First-principles data

Task: estimate the binary-encounter-Bethe (BEB) theory on Hartree-Fock orbitals with an ωB97M-V threshold result for gaseous ZrF(OH)2 (name: fluorodihydroxozirconium) (remark: not checked against measurements; Hartree-Fock's electronic state may differ from DFT's).
Answer: total ionisation cross section σ_ion for 50 eV electrons 7.58 Å², total ionisation cross section σ_ion for 70 eV electrons 8.43 Å², total ionisation cross section σ_ion for 100 eV electrons 8.63 Å², total ionisation cross section σ_ion for 200 eV electrons 7.42 Å², total ionisation cross section σ_ion for 500 eV electrons 4.67 Å² and total ionisation cross section σ_ion for 1000 eV electrons 2.91 Å²

Task: estimate the binary-encounter-Bethe (BEB) theory on Hartree-Fock orbitals with an ωB97M-V threshold result for gaseous TaI3 (name: tantalum triiodide) (remark: not checked against measurements; Hartree-Fock's electronic state may differ from DFT's; a ground state's spin is unsure).
Answer: total ionisation cross section σ_ion for 50 eV electrons 19.7 Å², total ionisation cross section σ_ion for 70 eV electrons 19.4 Å², total ionisation cross section σ_ion for 100 eV electrons 17.8 Å², total ionisation cross section σ_ion for 200 eV electrons 13.1 Å², total ionisation cross section σ_ion for 500 eV electrons 7.23 Å² and total ionisation cross section σ_ion for 1000 eV electrons 4.28 Å²

Q: What does binary-encounter-Bethe (BEB) theory on Hartree-Fock orbitals with an ωB97M-V threshold give for gaseous Cu(acac)(NH3) (name: (acetylacetonato)(ammine)copper) (remark: not checked against measurements; its ionization threshold is unsure; Hartree-Fock's electronic state may differ from DFT's)?
A: The total ionisation cross section σ_ion for 50 eV electrons is 18.0 Å², the total ionisation cross section σ_ion for 70 eV electrons is 19.8 Å², the total ionisation cross section σ_ion for 100 eV electrons is 20.2 Å², the total ionisation cross section σ_ion for 200 eV electrons is 17.3 Å², the total ionisation cross section σ_ion for 500 eV electrons is 11.0 Å² and the total ionisation cross section σ_ion for 1000 eV electrons is 6.95 Å².

Task: estimate the binary-encounter-Bethe (BEB) theory on Hartree-Fock orbitals with an ωB97M-V threshold result for gaseous SiCl2(NEtMe) (name: dichloro(ethylmethylamido)silicon) (remark: not checked against measurements).
Answer: total ionisation cross section σ_ion for 50 eV electrons 17.7 Å², total ionisation cross section σ_ion for 70 eV electrons 18.8 Å², total ionisation cross section σ_ion for 100 eV electrons 18.2 Å², total ionisation cross section σ_ion for 200 eV electrons 14.3 Å², total ionisation cross section σ_ion for 500 eV electrons 8.28 Å² and total ionisation cross section σ_ion for 1000 eV electrons 4.99 Å²

Task: estimate the binary-encounter-Bethe (BEB) theory on Hartree-Fock orbitals with an ωB97M-V threshold result for gaseous ZrF2(OH) (name: difluoro(hydroxo)zirconium) (remark: not checked against measurements; Hartree-Fock's electronic state may differ from DFT's).
Answer: total ionisation cross section σ_ion for 50 eV electrons 6.36 Å², total ionisation cross section σ_ion for 70 eV electrons 7.23 Å², total ionisation cross section σ_ion for 100 eV electrons 7.54 Å², total ionisation cross section σ_ion for 200 eV electrons 6.66 Å², total ionisation cross section σ_ion for 500 eV electrons 4.28 Å² and total ionisation cross section σ_ion for 1000 eV electrons 2.70 Å²

Task: estimate the binary-encounter-Bethe (BEB) theory on Hartree-Fock orbitals with an ωB97M-V threshold result for gaseous IrCp(CO)(PH3) (name: carbonyl(cyclopentadienyl)(phosphine)iridium) (remark: not checked against measurements; Hartree-Fock's electronic state may differ from DFT's).
Answer: total ionisation cross section σ_ion for 50 eV electrons 22.5 Å², total ionisation cross section σ_ion for 70 eV electrons 23.7 Å², total ionisation cross section σ_ion for 100 eV electrons 23.1 Å², total ionisation cross section σ_ion for 200 eV electrons 18.5 Å², total ionisation cross section σ_ion for 500 eV electrons 10.9 Å² and total ionisation cross section σ_ion for 1000 eV electrons 6.62 Å²

Task: estimate the binary-encounter-Bethe (BEB) theory on Hartree-Fock orbitals with an ωB97M-V threshold result for gaseous Ga(NEtMe)3 (name: tris(ethylmethylamido)gallium) (remark: not checked against measurements).
Answer: total ionisation cross section σ_ion for 50 eV electrons 31.1 Å², total ionisation cross section σ_ion for 70 eV electrons 33.3 Å², total ionisation cross section σ_ion for 100 eV electrons 32.7 Å², total ionisation cross section σ_ion for 200 eV electrons 26.3 Å², total ionisation cross section σ_ion for 500 eV electrons 15.7 Å² and total ionisation cross section σ_ion for 1000 eV electrons 9.65 Å²

Q: What does binary-encounter-Bethe (BEB) theory on Hartree-Fock orbitals with an ωB97M-V threshold give for gaseous Ru(EtCp) (name: (ethylcyclopentadienyl)ruthenium) (remark: not checked against measurements; Hartree-Fock's electronic state may differ from DFT's)?
A: The total ionisation cross section σ_ion for 50 eV electrons is 22.2 Å², the total ionisation cross section σ_ion for 70 eV electrons is 23.3 Å², the total ionisation cross section σ_ion for 100 eV electrons is 22.5 Å², the total ionisation cross section σ_ion for 200 eV electrons is 17.9 Å², the total ionisation cross section σ_ion for 500 eV electrons is 10.5 Å² and the total ionisation cross section σ_ion for 1000 eV electrons is 6.37 Å².

Q: What does binary-encounter-Bethe (BEB) theory on Hartree-Fock orbitals with an ωB97M-V threshold give for gaseous Mo(C6H6)(CO) (name: (benzene)(carbonyl)molybdenum) (remark: not checked against measurements; Hartree-Fock's electronic state may differ from DFT's)?
A: The total ionisation cross section σ_ion for 50 eV electrons is 21.5 Å², the total ionisation cross section σ_ion for 70 eV electrons is 22.5 Å², the total ionisation cross section σ_ion for 100 eV electrons is 21.9 Å², the total ionisation cross section σ_ion for 200 eV electrons is 17.3 Å², the total ionisation cross section σ_ion for 500 eV electrons is 10.2 Å² and the total ionisation cross section σ_ion for 1000 eV electrons is 6.20 Å².

Task: estimate the binary-encounter-Bethe (BEB) theory on Hartree-Fock orbitals with an ωB97M-V threshold result for gaseous Ti(NH2)(NMe2)2 (name: amidobis(dimethylamido)titanium) (remark: not checked against measurements; Hartree-Fock's electronic state may differ from DFT's).
Answer: total ionisation cross section σ_ion for 50 eV electrons 20.6 Å², total ionisation cross section σ_ion for 70 eV electrons 22.0 Å², total ionisation cross section σ_ion for 100 eV electrons 21.5 Å², total ionisation cross section σ_ion for 200 eV electrons 17.3 Å², total ionisation cross section σ_ion for 500 eV electrons 10.2 Å² and total ionisation cross section σ_ion for 1000 eV electrons 6.23 Å²

Task: estimate the binary-encounter-Bethe (BEB) theory on Hartree-Fock orbitals with an ωB97M-V threshold result for gaseous ZrEtCl (name: chloro(ethyl)zirconium) (remark: not checked against measurements; Hartree-Fock's electronic state may differ from DFT's; a ground state's spin is unsure).
Answer: total ionisation cross section σ_ion for 50 eV electrons 13.8 Å², total ionisation cross section σ_ion for 70 eV electrons 14.1 Å², total ionisation cross section σ_ion for 100 eV electrons 13.5 Å², total ionisation cross section σ_ion for 200 eV electrons 10.4 Å², total ionisation cross section σ_ion for 500 eV electrons 5.96 Å² and total ionisation cross section σ_ion for 1000 eV electrons 3.58 Å²

Q: What does binary-encounter-Bethe (BEB) theory on Hartree-Fock orbitals with an ωB97M-V threshold give for gaseous BI2 (name: boron diiodide) (remark: not checked against measurements)?
A: The total ionisation cross section σ_ion for 50 eV electrons is 12.2 Å², the total ionisation cross section σ_ion for 70 eV electrons is 12.0 Å², the total ionisation cross section σ_ion for 100 eV electrons is 11.0 Å², the total ionisation cross section σ_ion for 200 eV electrons is 7.94 Å², the total ionisation cross section σ_ion for 500 eV electrons is 4.34 Å² and the total ionisation cross section σ_ion for 1000 eV electrons is 2.56 Å².

Task: estimate the binary-encounter-Bethe (BEB) theory on Hartree-Fock orbitals with an ωB97M-V threshold result for gaseous 4-ClC6H4NH2 (name: 4-chloroaniline) (remark: not checked against measurements).
Answer: total ionisation cross section σ_ion for 50 eV electrons 16.4 Å², total ionisation cross section σ_ion for 70 eV electrons 17.4 Å², total ionisation cross section σ_ion for 100 eV electrons 17.0 Å², total ionisation cross section σ_ion for 200 eV electrons 13.5 Å², total ionisation cross section σ_ion for 500 eV electrons 7.92 Å² and total ionisation cross section σ_ion for 1000 eV electrons 4.80 Å²

Q: What does binary-encounter-Bethe (BEB) theory on Hartree-Fock orbitals with an ωB97M-V threshold give for gaseous InMe(OH2) (name: aqua(methyl)indium) (remark: not checked against measurements)?
A: The total ionisation cross section σ_ion for 50 eV electrons is 9.84 Å², the total ionisation cross section σ_ion for 70 eV electrons is 10.3 Å², the total ionisation cross section σ_ion for 100 eV electrons is 9.93 Å², the total ionisation cross section σ_ion for 200 eV electrons is 8.00 Å², the total ionisation cross section σ_ion for 500 eV electrons is 4.85 Å² and the total ionisation cross section σ_ion for 1000 eV electrons is 3.00 Å².

Q: What does binary-encounter-Bethe (BEB) theory on Hartree-Fock orbitals with an ωB97M-V threshold give for gaseous ZrCp(OH)2 (name: (cyclopentadienyl)dihydroxozirconium) (remark: not checked against measurements; Hartree-Fock's electronic state may differ from DFT's)?
A: The total ionisation cross section σ_ion for 50 eV electrons is 17.7 Å², the total ionisation cross section σ_ion for 70 eV electrons is 18.9 Å², the total ionisation cross section σ_ion for 100 eV electrons is 18.5 Å², the total ionisation cross section σ_ion for 200 eV electrons is 14.9 Å², the total ionisation cross section σ_ion for 500 eV electrons is 8.91 Å² and the total ionisation cross section σ_ion for 1000 eV electrons is 5.44 Å².

Q: What does binary-encounter-Bethe (BEB) theory on Hartree-Fock orbitals with an ωB97M-V threshold give for gaseous Mo(CNMe) (name: (methyl isocyanide)molybdenum) (remark: not checked against measurements; Hartree-Fock's electronic state may differ from DFT's; a ground state's spin is unsure)?
A: The total ionisation cross section σ_ion for 50 eV electrons is 12.4 Å², the total ionisation cross section σ_ion for 70 eV electrons is 12.8 Å², the total ionisation cross section σ_ion for 100 eV electrons is 12.3 Å², the total ionisation cross section σ_ion for 200 eV electrons is 9.67 Å², the total ionisation cross section σ_ion for 500 eV electrons is 5.67 Å² and the total ionisation cross section σ_ion for 1000 eV electrons is 3.43 Å².